{"formula": "KBaScF6", "sg": "Imm2", "xc": "DFT (r2SCAN)", "remark": "without LO-TO splitting", "highest optical phonon frequency at Γ [cm⁻¹]": 452}